Computed values

Task: estimate the r2SCAN+U result for Ra2NiTe3O12 [R-3m].
Answer: enthalpy of formation -1.7 eV/atom

Q: What does r2SCAN+rVV10 give for K2NaAlSb2 [Ibam]?
A: The enthalpy of formation is -0.6 eV/atom.

Task: estimate the r2SCAN result for CaGe [Cmcm].
Answer: enthalpy of formation -0.8 eV/atom

Task: estimate the r2SCAN+rVV10 result for Co(C4H6N8)(N3)2 [P-1].
Answer: enthalpy of formation 0.2 eV/atom

Task: estimate the r2SCAN+rVV10 result for RuSe2 [C2/m].
Answer: enthalpy of formation -0.4 eV/atom
Measurements on RuSe2 (Pa-3) find a formation enthalpy of -175.3 kJ/mol (298.15 K, weighted average of second- and third-law evaluations, selenium vapour pressure).

Task: estimate the r2SCAN+U result for UNb3O10 [Fddd].
Answer: enthalpy of formation -3.1 eV/atom

Task: estimate the r2SCAN+U+rVV10 result for CuCdCl4·4H2O [P-1].
Answer: enthalpy of formation -1.1 eV/atom

Task: estimate the r2SCAN result for BaNiScS3 [Cmcm].
Answer: enthalpy of formation -1.8 eV/atom

Q: What does r2SCAN give for Ce2PtP2O [C2/m]?
A: The enthalpy of formation is -2.0 eV/atom.

Task: estimate the r2SCAN+U+rVV10 result for CoZrBr6 [C2/c].
Answer: enthalpy of formation -1.2 eV/atom

Q: What does r2SCAN+rVV10 give for SrAgSb [P6_3/mmc]?
A: The enthalpy of formation is -0.9 eV/atom.

Q: What does r2SCAN give for Na5LuMo4O16 [I41/a]?
A: The enthalpy of formation is -2.4 eV/atom.

Q: What does r2SCAN+rVV10 give for C15H13Cl3LuN3O [P-1]?
A: The enthalpy of formation is -0.4 eV/atom.

Task: estimate the r2SCAN result for Ca9CdO10 [C2/m].
Answer: enthalpy of formation -3.0 eV/atom

Task: estimate the r2SCAN result for ScCo2B4 [Immm].
Answer: enthalpy of formation -0.5 eV/atom

Task: estimate the r2SCAN+rVV10 result for Ca(BF4)2 (calcium tetrafluoroborate) [C2/m].
Answer: enthalpy of formation -3.4 eV/atom

Q: What does r2SCAN give for Ti6CO2N3 [C2/m]?
A: The enthalpy of formation is -2.1 eV/atom.

Task: estimate the r2SCAN result for Sr2Pt4Sb3As [P-4m2].
Answer: enthalpy of formation -0.8 eV/atom

Q: What does r2SCAN give for Ca3MgZn3 [C2/m]?
A: The enthalpy of formation is -0.2 eV/atom.

Q: What does r2SCAN give for CuAu3In [Pmmn]?
A: The enthalpy of formation is -0.1 eV/atom.

Task: estimate the r2SCAN result for TlLaW2O8 [C2/m].
Answer: enthalpy of formation -2.6 eV/atom

Q: What does r2SCAN give for CaFe2Ge3 [Cmcm]?
A: The enthalpy of formation is -0.1 eV/atom.

Task: estimate the r2SCAN result for Ca2ScNi9 [R-3m].
Answer: enthalpy of formation -0.2 eV/atom

Task: estimate the r2SCAN result for Y2MgHfO6 [R3].
Answer: enthalpy of formation -3.6 eV/atom

Task: estimate the r2SCAN result for Mg3HfZr2N6 [C2/m].
Answer: enthalpy of formation -1.6 eV/atom

Q: What does r2SCAN give for BiGaO3 [Pnma]?
A: The enthalpy of formation is -1.6 eV/atom.

Q: What does r2SCAN+U+rVV10 give for Cs3LiCr2Br9 [P-3m1]?
A: The enthalpy of formation is -1.5 eV/atom.

Q: What does r2SCAN give for CeHgV2O8 [I-4m2]?
A: The enthalpy of formation is -2.5 eV/atom.

Q: What does r2SCAN give for Sr3In2Ga2 [C2/m]?
A: The enthalpy of formation is -0.6 eV/atom.

Q: What does r2SCAN+U+rVV10 give for CrSbO2F6 [P-1]?
A: The enthalpy of formation is -2.2 eV/atom.

Task: estimate the r2SCAN result for Cs2LiPuF6 [Fm-3m].
Answer: enthalpy of formation -3.4 eV/atom

Task: estimate the r2SCAN result for CaMg2Se3 [Immm].
Answer: enthalpy of formation -1.7 eV/atom